A 2D form of NbWS4 [Pm, monoclinic] (2-layer slab) was studied in PBE+D3(BJ), where its average distance from each atom to its closest neighbor equals 2.427 Å, its thickness t measured between outermost atomic centres equals 9.111 Å and its average spacing between adjacent layers equals 5.936 Å.
As measured, PtBi2 (pyrite, Pa-3) has a density of 13.526 g/cm³ (298 K). Within PBEsol, platinum dibismuthide (PtBi2) [I4/mmm, tetragonal] is found to have a lattice parameter along the a axis of 3.391 Å, a unit-cell parameter c of 12.66 Å, a crystal density of 13.98 g/cm3, an average distance from each atom to its closest neighbor of 2.956 Å and a separation of the closest pair of atoms of 2.956 Å.
A 2D form of PdNb2S3Se3 [Cm, monoclinic] (number of layers: 1) was studied in PBE+D3(BJ) (remark: doubtful), where its workfunction equals 5.33 eV.
In the lab, In (I4/mmm) shows a work function of 4.15 eV (polycrystal). Within LDA, the (111) bcc indium surface (8.6 Å thick film) is found to have a workfunction of 4.16 eV.